{"compound": "Si", "system": "Sn–vacancy pair (Sn_{Si}–V_{Si}), spin state with total moment 2 μB for defect charge 0 and 1 μB for defect charge -1", "method": "HISS", "remark": "it has rearranged away from the named sites; the spin is unsure; such values missed their lab check", "Eem^vert (e⁻ capture, initial q = 0) [eV]": 0.32, "vertical absorption energy for exciting an electron from the defect at charge -1 to the conduction band [eV]": 0.58, "Eem^vert (h⁺ capture, initial q = -1) [eV]": 0.84, "vertical photoionisation energy for hole release from charge state 0 [eV]": 1.10}
{"compound": "the reaction Mo(CH3C(CH2)(CH3)N)((CH3)3CN)Cl2* → Mo((CH3)3CN)Cl2* + CH3C(CH2)(CH3)N* on Mo(110)", "method": "harmonic transition-state theory on RPBE//rev-vdW-DF2", "remark": "the barrier may be far too high, as the path may not begin at the reactant's lowest pose; further bonds break past the saddle", "base-10 logarithm of the forward reaction rate constant in s⁻¹ at 200 °C": 8.2, "base-10 logarithm of the forward reaction rate constant in s⁻¹ at 300 °C": 9.0, "base-10 logarithm of the forward reaction rate constant in s⁻¹ at 400 °C": 9.6}